{"compound": "BeGeAs2", "space_group": "I-42d", "method": "DFT-r2SCAN", "modulus of rigidity (G) [GPa]": 58.4, "Young's modulus [GPa]": 140}
{"compound": "AuGaHf", "space_group": "P-6m2", "method": "DFT-r2SCAN", "modulus of rigidity (G) [GPa]": 68, "Young's modulus [GPa]": 177}
{"compound": "VOsP", "space_group": "Pnma", "method": "DFT-r2SCAN", "modulus of rigidity (G) [GPa]": 132, "Young's modulus [GPa]": 333}
{"compound": "BGd3Sb", "space_group": "Pm-3m", "method": "DFT-r2SCAN", "modulus of rigidity (G) [GPa]": 43, "Young's modulus [GPa]": 105}
{"compound": "Gd2Sb4Zn", "space_group": "I-4m2", "method": "DFT-r2SCAN", "modulus of rigidity (G) [GPa]": 31, "Young's modulus [GPa]": 79}
{"compound": "quaternary Heusler CoCrFeGa", "space_group": "F-43m", "method": "DFT-r2SCAN", "modulus of rigidity (G) [GPa]": 85, "Young's modulus [GPa]": 210}
{"compound": "EuNb2O6Sr", "space_group": "Imm2", "method": "DFT-r2SCAN", "modulus of rigidity (G) [GPa]": 67, "Young's modulus [GPa]": 179}
{"compound": "AgGeSr", "space_group": "P-6m2", "method": "DFT-r2SCAN", "modulus of rigidity (G) [GPa]": 25, "Young's modulus [GPa]": 64}
{"compound": "CsCl-type MgNd", "method": "DFT-PBE", "modulus of rigidity (G) [GPa]": 23, "Young's modulus [GPa]": 58}
{"compound": "diruthenium phosphide", "space_group": "Pnma", "method": "DFT-PBE", "modulus of rigidity (G) [GPa]": 70, "Young's modulus [GPa]": 192}
{"compound": "BCr2Re", "space_group": "Cmcm", "method": "DFT-r2SCAN", "modulus of rigidity (G) [GPa]": 176, "Young's modulus [GPa]": 449}
{"compound": "Sc4Zr3O12", "space_group": "R3", "method": "DFT-PBE", "modulus of rigidity (G) [GPa]": 73, "Young's modulus [GPa]": 193}